DFT results

OsAl (space group Pm-3m, no. 221), vanadium-for-Os substitution by DFT (r2SCAN) -> V Bader charge 0.77 e, V site moment, m(V) 1.44 μB, V_rel 2.0 Å^3, shortest V-Al interatomic distance 2.67 Å, shortest V-Os interatomic distance 2.93 Å